formula; space group; functional; energy of formation [eV per atom]
Fe1 Na2 O3; Cc; r2SCAN+U; -1.6